First-principles data

When Ta$_{2}$Zr$_{3}$VN$_{6}$ (tantalum zirconium vanadium nitride) in P$\bar{6}$m2, no. 187 is calculated with r2SCAN meta-GGA, the ρ$_{ab}$ (phonon-limited, 300 K) is 75.91 μΩ-cm, the ρ$_{c}$ (phonon-limited, 300 K) is 118.4 μΩ-cm, the λ$_{ep}$ is 0.584 and the average distance an electron travels between collisions at 300 K is 2.742 nm.
When unstrained As2Te3 (amorphous) is measured, the optical gap is 0.82 eV (298 K, Tauc gap). When rhombohedral As$_{2}$Te$_{3}$ (biaxially strained by +0.8% in the (0001) plane) is calculated with HISS, the theoretical band gap E$_{g}$ is 0.54 eV.
We ran HSE06 hybrid DFT on CaRu2Ga3 in P6/mmm and found that its V/N is 17.5 Å³ per atom.
We ran r2SCAN meta-GGA on Sr$_{2}$Ta$_{2}$O$_{7}$ (strontium tantalum oxide) in C2/m, no. 12 and found that its heat of formation is -3.22 eV per atom.